Calculated properties

phonons at Γ and the response to a field (r2SCAN+rVV10) predicts that Te7S [P3221] (temperature: 600, bands: hse06, carriers: electrons, doping: 19) has a static relative permittivity supplied to AMSET of 35.9 and an effective polar-optical-phonon (POP) energy of 12 meV.
phonons at Γ and the response to a field (r2SCAN) predicts that zinc-blende GaSb [F-43m] (temperature: 600, bands: hse06, carriers: electrons, doping: 19) has a static relative permittivity supplied to AMSET of 16.8 and an effective polar-optical-phonon (POP) energy of 29 meV.